{"formula": "the gas-phase dissociative electron attachment e⁻ + RhClBr2 → RhClBr + Br⁻", "xc": "ωB97M-V//ωB97X-D3(BJ)", "remark": "not checked against measurements; a ground state's spin is unsure", "0 K thermochemical limit for the reaction [eV]": -1.73}
{"formula": "layered hexagonal (held flat) Al0.75Sc0.25N with Y on 4.17% of the cation sites", "case": "stress-free, one quasi-random Al34Sc12Y2N48 cell", "xc": "r2SCAN+rVV10", "remark": "not checked against measurements", "energy relative to the wurtzite phase [meV per formula unit]": 129.9}
{"formula": "the gas-phase ion-pair formation e⁻ + tBuOH → tBu⁺ + OH⁻ + e⁻", "case": "parent molecule: tert-butanol", "xc": "r2SCAN-D4//ωB97X-D3(BJ)", "remark": "not checked against measurements", "0 K thermochemical limit for the reaction [eV]": 8.88}
{"formula": "aqueous Si(NH2)3-NHSi(OH)3", "case": "before any attack on the bond shown by the dash", "xc": "B3LYP-D4/C-PCM", "silicon–nitrogen separation along the bond to the leaving group [angstrom]": 1.739}
{"formula": "gas-phase reaction CoCp(CO) + SiH3NHSiH3 → CoH(N(SiH3)2)Cp(CO)", "case": "second reactant: a molecular model of an imide bridge; surface modeled: silicon nitride", "xc": "transition-state theory with Eckart tunneling on ωB97M-V//ωB97X-D3(BJ)", "remark": "not checked against measurements; needs a change of spin, so may be far slower", "log₁₀ k∞ at 100 °C (singlet PES, k∞ in cm³ molec⁻¹ s⁻¹)": -28.4, "log₁₀ k∞ at 200 °C (singlet PES, k∞ in cm³ molec⁻¹ s⁻¹)": -26.0, "log₁₀ k∞ at 300 °C (singlet PES, k∞ in cm³ molec⁻¹ s⁻¹)": -24.4, "log₁₀ k∞ at 400 °C (singlet PES, k∞ in cm³ molec⁻¹ s⁻¹)": -23.1}
{"formula": "monoclinic HfZrO4", "sg": "Pc", "case": "vacancy on the Hf sublattice (VHf), polar orthorhombic phase, Hf and Zr in alternate (001) planes, charge -1, spin 1/2, about C1 symmetry, nucleus: O with 1 O at 1.32 Å and 1 Zr at 2.42 Å, part of the defect and with the most spin", "xc": "r2SCAN on HSE06 geometries", "remark": "the state is in doubt", "electric quadrupole interaction constant eQV_zz/h of O-17 [MHz]": 16.6, "local spin population from Voronoi analysis [electrons]": 0.587}
{"formula": "clean TiN(100)", "case": "WF6 adsorbed on a full inhibitor layer of butanethiol (bound by BuSH → C4H9S* + ½ H2; 5.6 per nm²), supercell area of 1.78 nm²", "xc": "transition-state theory on rev-vdW-DF2//r2SCAN+rVV10", "remark": "not checked against measurements; its electronic state is in doubt; the reference layer relaxed to a lower form; with estimated vibrations", "250 °C rate constant for desorption as the intact molecule, as log10(k/s⁻¹)": 12.9}
{"formula": "bare NiSi(010), in the setting Pnma, whose b is the shortest axis", "case": "O atom (bonded to C) of intact adsorbed CO2, coverage 0.89 per nm²", "xc": "PBEsol ΔSCF on r2SCAN+rVV10 geometries", "remark": "not checked against measurements; the thin slab distorts; the surface is metastable, as it has a lower form", "chemical shift of the oxygen 1s binding energy relative to oxygen bonded to carbon in CO2 vapour, corrected by adding the work function of the adsorbate-free surface [eV]": -6.03}
{"formula": "GaN(0001) after 1.9 HF per nm² adsorb on a surface having three Ga–OH and one Ga–H2O per four top-layer Ga atoms", "case": "cell area 1.05 nm²", "xc": "RPBE//r2SCAN+rVV10", "remark": "the polar slab has an unscreened field; the starting surface has a lower form", "change in vacuum level on surface modification, aligned to the potential in the slab interior [eV]": 0.46}
{"formula": "B2 RuAl", "sg": "Pm-3m", "case": "r2SCAN structure", "xc": "LAK + Boltzmann transport with a constant mean free path", "remark": "not checked against measurements", "orbital magnetoresistance with the field perpendicular to the current (three-axis average, field × mean free path = 100 T nm) [%]": 0.51, "orbital magnetoresistance with the field perpendicular to the current (three-axis average, field × mean free path = 1000 T nm) [%]": 14, "ordinary (orbital) longitudinal magnetoresistance averaged over three axes at a field–mean-free-path product of 100 T nm [%]": 0.13, "ordinary (orbital) longitudinal magnetoresistance averaged over three axes at a field–mean-free-path product of 1000 T nm [%]": 2.4}
{"formula": "MgAlSi", "sg": "Pnma", "case": "r2SCAN structure, axes b < a < c", "xc": "HSE06", "G/A (ballistic) across (111) [×10¹⁵ S/m²]": 0.562}
{"formula": "solution-phase equilibrium C2H3O2⁻ + [Fe(C2H3O2)(H2O)5]²⁺ ⇌ [Fe(C2H3O2)2(H2O)4]⁺ + H2O (solvent: water)", "case": "ligand, in any protonation state: acetate", "xc": "r2SCAN-D4/SMD//B3LYP-D4 with no outer waters", "remark": "the same calculation in ωB97M-V/SMD missed its lab check; the method's mean absolute error on like measurements is 8.8 log units", "log₁₀ K_bind (25 °C)": 12.6}
{"formula": "a-InGaZnO (In:Ga:Zn = 5:1:6)", "case": "O atom (bonded to 4 Zn; 3.14 Å from the defect) at an O vacancy holding two H (charge +2; as one H on metal and a hydroxyl; the missing O was bonded to 2 In and 1 Ga; nearest metals Ga at 1.7 Å, In at 2.1 Å, Zn at 3.2 Å, In at 3.3 Å and Zn at 3.4 Å)", "xc": "r2SCAN", "remark": "not checked against measurements; a learned potential made the glass; without the cell's charged background, about 0.2 eV higher per unit of positive charge; with the core hole its sign may differ", "initial-state O 1s core-level binding energy shift relative to the O average in the defect-free film [eV]": 0.05, "initial-state O 1s core-level shift (CLS) from the same atom's binding energy in the pristine structure [eV]": -0.04}
{"formula": "atomic H adsorbed on Mo(110) precovered with 1.7 PhEt per nm²", "case": "1.75 nm² cell, PhEt: ethylbenzene", "xc": "rev-vdW-DF2", "remark": "the search may have missed a lower arrangement of the layer", "shortest H–Mo bond length between adsorbate and surface [angstrom]": 1.94}
{"formula": "cubic SrTiO3", "sg": "Pm-3m", "case": "La on the Ti site (LaTi), growth conditions chosen to minimise the dopant's formation energy, chemical potentials of -7.53 eV (La) and -8.87 eV (Ti) referenced to the elements", "xc": "r2SCAN with HSE06 band edges", "remark": "not converged with the cell's size; not checked against measurements", "defect formation energy at the valence band maximum (q = +1) [eV]": 2.94, "defect formation energy at the valence band maximum (q = 0) [eV]": 4.10, "defect formation energy at the valence band maximum (q = -1) [eV]": 4.80, "defect formation enthalpy with the Fermi energy at midgap [eV]": 3.13}
{"formula": "amorphous indium gallium oxide with an atomic In:Ga ratio of 3:1", "case": "O atom (bonded to 3 In and 1 Ga at 1.90 to 2.33 Å), quenched structure 3, no defects", "xc": "LAK on r2SCAN geometries", "remark": "such values missed their lab check; a learned potential made the glass", "nuclear quadrupole coupling constant C_Q of ¹⁷O [MHz]": -1.64}
{"formula": "hexagonal Mg2Tl", "sg": "P-62m", "case": "geometry optimized at the r²SCAN level", "xc": "r2SCAN", "Fermi velocity averaged over the Fermi surface [×10⁵ m/s]": 9.42}
{"formula": "NH adsorbed on hydroxylated α-Al2O3(0001), with 15.3 bridging OH per nm²", "case": "coverage 0.73 per nm², reacted: NH2 (with H from the surface, on O)", "xc": "HSE06-D3//r2SCAN+rVV10", "remark": "not checked against measurements; other products may be lower", "adsorption energy of the reacted state relative to the gas-phase molecule (negative if exothermic) [eV]": -2.10}
{"formula": "bare ruthenium(0001)", "case": "reaction Hf(NMe2)4 → Hf(NMe2)3* + NMe2* (Hf(NMe2)4 = tetrakis(dimethylamido)hafnium) at a full inhibitor layer of aniline (bound by aniline → C6H6N* + ½ H2; 1.9 per nm²), supercell area of 1.57 nm²", "xc": "optB88-vdW//r2SCAN+rVV10", "remark": "not checked against measurements; from a constrained structure, not a true saddle", "transition-state energy relative to the separated reactants [eV]": 0.36, "energy barrier with respect to the adsorbed state [eV]": 1.56, "shift of the transition-state energy by the inhibitor, inhibited less uninhibited surface, each at its best site [eV]": 2.92}
{"formula": "aqueous cleavage of the Si-O bond of Si(OH)3-OH by H2O2 (keeping its O-O bond)", "case": "associative pathway, 3 additional explicit waters, etchant concentration 1 mol/L", "xc": "r2SCAN-D4/SMD//B3LYP-D4", "remark": "this method missed its lab check", "activation free energy at 25 °C (largest rise from the reactants or any earlier minimum) [kJ/mol]": 61.3, "log₁₀(k_TST/s⁻¹) per bond (25 °C, [etchant] = 1 M)": 2.1}
{"formula": "thermal ALD recipe for Al3Sc on Al3Sc(111) (Al/Sc termination, pulse 1: Sc(acac)3, pulse 2: AlH(CH3)2)", "case": "doses: 10 Pa for 2 s then 100 Pa for 10 s, with 5 s purges, acac: acetylacetonate", "xc": "a mean-field microkinetic model on r2SCAN+rVV10//rev-vdW-DF2 (worse than guessing on published processes)", "remark": "this model missed its lab check; the model has no sink for the precursor's carbon, so any that stays limits growth; no growth of Al3Sc, with solid Sc2O3 favoured; that may be false, as this functional puts deposition too far uphill", "net Al deposition per ALD cycle at 100 °C [atoms/nm²]": 0.00, "net Sc deposition per ALD cycle at 100 °C [atoms/nm²]": 0.00}
{"formula": "interstitial O2 in a-InGaZnO4 (cooling rate 270 K/ps)", "case": "void-adjacent site where it sits as triplet O2 in charge state 0, neither O bonded to a metal, EF at the CBM, relative to O2 gas", "xc": "HSE06 (relaxed in HSE06)", "remark": "a learned potential made the glass; not checked against measurements, and a related check on crystals missed; without dispersion; one site in one model", "defect formation energy E^f[X^q] for q = 0 [eV]": 0.49}
{"formula": "quartz (SiO2)", "sg": "P3221", "case": "F–H complex (F_O–H_i), charge 0, C1 symmetry, local vibrational mode: the 2nd highest of 4, a bend or wag of H across its bond to Si, in a phonon gap", "xc": "r2SCAN", "remark": "its lab check passed, but had no case like this", "²⁸Si→³⁰Si isotope shift of the harmonic frequency for one Si atom 1.44 Å from the defect's H [cm⁻¹]": -2.6}
{"formula": "tetragonal HfSiO4", "sg": "I41/amd", "case": "vacancy on the Hf sublattice (VHf), defect charge of -2", "xc": "r2SCAN", "Bader charge of one O atom 1.9 Å from the defect center [e]": -0.78, "average partial charge from Bader analysis of 3 oxygen atoms 2.2 Å away from the defect center [e]": -1.44, "Bader charge of one O atom 2.3 Å from the defect center [e]": -0.85, "Bader charge of one O atom 2.4 Å from the defect center [e]": -1.44, "Bader charge of one O atom 2.5 Å from the defect center [e]": -1.45, "Bader charge of one O atom 2.6 Å from the defect center [e]": -1.46}